[DFT (r2SCAN)] monoclinic Cs3I4La3Si2 (No. 9), Hf-on-La substitution (site 1 of 3), site fraction 1/6: net μ_spin per cell = 1 Bohr magnetons, maximum local spin moment = 0.165 Bohr magnetons
[DFT-PBE] monoclinic GeMg2N4Si (No. 7), S-on-N substitution (site 3 of 4), site fraction 1/16: net μ_spin per cell = 0.999 Bohr magnetons, maximum local spin moment = 0.210 Bohr magnetons
[DFT (r2SCAN)] trigonal PtSSe (No. 156), Al-on-Pt substitution (next to 6 Se), site fraction 1/8 (remark: doubtful): net μ_spin per cell = 0.001 Bohr magnetons, maximum local spin moment = 0.000 Bohr magnetons
[DFT-PBE] NiAs-type MnSe (P63/mmc), Au substituting for Mn, 1 in 18: net μ_spin per cell = 4.011 Bohr magnetons, maximum local spin moment = 4.085 Bohr magnetons
[DFT-PBEsol] In2Al4NAs5 (P3m1), neutral As vacancy (site 2 of 5), 36-atom cell (remark: doubtful): net μ_spin per cell = 0.122 Bohr magnetons, maximum local spin moment = 0.010 Bohr magnetons
[DFT (r2SCAN)] Si3Ge3N8 (Pm), Bi substituting for Ge (site 1 of 3), 1 in 6 (remark: doubtful): net μ_spin per cell = 1 Bohr magnetons
[DFT-PBE] monoclinic AgFeMo2O8 (No. 3), neutral Cu in an interstitial position, 24 atoms per supercell (remark: not the ground state): net μ_spin per cell = 9 Bohr magnetons, maximum local spin moment = 3.440 Bohr magnetons
[DFT-PBE] calcite-type scandium borate, Ge-on-B substitution, site fraction 1/8: net μ_spin per cell = 1 Bohr magnetons
[MS2] B3AlP4 (P-4m2), neutral P vacancy (next to 2 B), 32-atom cell (remark: doubtful): net μ_spin per cell = 0.350 Bohr magnetons, maximum local spin moment = 0.042 Bohr magnetons
[DFT-PBEsol] trigonal AlB2N3 (No. 156), Si-on-B substitution (site 2 of 4), with 25% silicon (remark: doubtful): net μ_spin per cell = 0.341 Bohr magnetons, maximum local spin moment = 0.040 Bohr magnetons
[DFT-PBE] orthorhombic O4SiSn (No. 65), neutral vacant Si site, 24 atoms per supercell: net μ_spin per cell = 3.981 Bohr magnetons, maximum local spin moment = 0.477 Bohr magnetons
[hybrid DFT (HSE06)] monoclinic GaInP2 (No. 8), neutral vacant Ga site (site 1 of 3), 36 atoms per supercell (remark: doubtful): net μ_spin per cell = 3 Bohr magnetons
[DFT-PBE] rhombohedral BrCl3K4 (No. 166), neutral vacant Br site, +1% biaxial strain in the (0001) plane (cubic {111}), 32-atom supercell (remark: doubtful): net μ_spin per cell = 0.959 Bohr magnetons
[DFT (r2SCAN)] monoclinic Si4Sn (No. 8), Al-on-Sn substitution (site 2 of 2), site fraction 1/6 (remark: doubtful): net μ_spin per cell = 0.205 Bohr magnetons, maximum local spin moment = 0.017 Bohr magnetons
[DFT (r2SCAN)] TaSbO5 (C2/m), neutral Ta vacancy, 28-atom cell (remark: doubtful): net μ_spin per cell = 4.998 Bohr magnetons
[rev-vdW-DF2] monoclinic silicon diselenide (No. 15), P-on-Se substitution, site fraction 1/24: net μ_spin per cell = 1 Bohr magnetons, maximum local spin moment = 0.281 Bohr magnetons
[hybrid DFT (HSE06)] rhombohedral AlInSb2 (No. 160), neutral vacant Sb site (next to 3 Al and 1 In), 28 atoms per supercell (remark: doubtful): net μ_spin per cell = 1 Bohr magnetons
[PBEsol+U] tetragonal InO8V2Y (No. 82), neutral vacant vanadium site (site 1 of 2), 24 atoms per supercell: net μ_spin per cell = 5 Bohr magnetons, maximum local spin moment = 0.994 Bohr magnetons
[WC] tetragonal HZO (No. 88), neutral vacant Zr site, 24 atoms per supercell: net μ_spin per cell = 4 Bohr magnetons, maximum local spin moment = 0.430 Bohr magnetons
[DFT-PBE] cubic F6NiZr (No. 225), Al-on-Ni substitution, site fraction 1/4: net μ_spin per cell = 5 Bohr magnetons, maximum local spin moment = 1.467 Bohr magnetons
[DFT (r2SCAN)] TiSnSe4 (P3m1), neutral Ti interstitial, 24-atom cell (remark: doubtful: the moment doesn't fit the electron count, so bands are partly filled on this k-mesh): net μ_spin per cell = 3.265 Bohr magnetons, maximum local spin moment = 0.798 Bohr magnetons
[PW91] trigonal GeSi3 (No. 156), As-on-Ge substitution, -1.5% biaxial strain in the (0001) plane, 1/9 doping (remark: doubtful): net μ_spin per cell = 0.381 Bohr magnetons, maximum local spin moment = 0.008 Bohr magnetons
[DFT-PBEsol] tetragonal HgK2O2 (No. 139), Sb-on-Hg substitution, site fraction 1/5: net μ_spin per cell = 1 Bohr magnetons, maximum local spin moment = 0.179 Bohr magnetons
[DFT-PBE] Al5P2As3 (R3m), neutral As vacancy (site 3 of 3), 40-atom cell (remark: doubtful: the moment doesn't fit the electron count, so bands are partly filled on this k-mesh): net μ_spin per cell = 0.778 Bohr magnetons, maximum local spin moment = 0.194 Bohr magnetons